DFT results

BaIr$_4$Si$_4$ in I4/m, gap: HSE06 by r2SCAN, with independent particles -> layer thickness d (OD = 3, λ = 193 nm) 60 nm, thin-film refractive index (n) at λ = 193 nm 1.97, optical constant k of the film at 193 nm 1.76
Pt$_2$ThSe$_4$ in Cc by r2SCAN+rVV10 -> mean atomic volume 23.9 Å^3/atom
Na$_7$Ge$_3$Se$_7$ in P$\bar{1}$ by HSE06 -> theoretical minimum vertical gap between the valence and conduction bands 1.85 eV, theoretical E$_g$ (with SOC) 1.81 eV
MgAlNOF6 in Ima2 by r2SCAN+rVV10 -> bulk modulus K 55 GPa
MgSi$_2$C$_2$ in R$\bar{3}$m, (10$\bar{1}$4) facet by r2SCAN -> surface energy 1.81 J/m^2
FeRuP$_8$ in P$\bar{1}$ by r2SCAN -> mean atomic volume 14.9 Å^3/atom
CdZnSb2 in P21/c by r2SCAN -> formation energy from the elements -0.08 eV/atom
ordered BiOI$_{0.5}$Cl$_{0.5}$ in P4mm by ensemble Monte Carlo (on r2SCAN's valleys corrected by HSE06) -> average electron velocity over the first 50 nm at 300 kV/cm 1.31 10⁷ cm/s, electron drift velocity at 300 kV/cm 1.10 10⁷ cm/s